Simulation summary

Within WC, BaPdSiGe2 [No. 107] is found to have a N(E) within ~0.2 eV of EF of 0.386 states/eV per atom.
Within r2SCAN, LaSb2 [Cmmm] is found to have a N(E) within ~0.2 eV of EF of 0.489 states/eV per atom.
Within PBEsol, Ba2Ag3Se2S2 [No. 139] is found to have a N(E) within ~0.2 eV of EF of 0.229 states/eV per atom.
Within r2SCAN, Ni3Co [No. 194] (+1.2% biaxial strain in the (0001) plane) is found to have a N(E) within ~0.2 eV of EF of 1.307 states/eV per atom, a spin polarization near the Fermi level of -78.80 %, a max. atomic spin moment ms of 2.081 μB, a total energy per atom referenced to zero strain of 3.977 meV atom⁻¹ and an avg. in-plane stress (+ = tension) of 4.985 GPa. Experiment gives unstrained Ni3Co (Fm-3m) an ordered moment of 1.9 μB (for Co, neutron diffraction).